cubic Ru in Fm-3m, isotropic in-plane tensile strain, (110) orientation, out-of-plane lattice spacing optimized
functional: DFT (r2SCAN)
remark: past the first instability in r2SCAN
in-plane normal stress in the [001] direction at the highest stress (tensile positive, compressive negative): 40.8 GPa
normal stress σ acting in the plane at 90° to [001], at the highest point of the stress-strain curve (σ > 0 in tension): 49.5 GPa
minimum Ru–Ru distance at maximum stress among atoms that are neighbors in the unstrained crystal: 2.5 Å
length of the longest original Ru–Ru bond at the stress maximum: 3.05 Å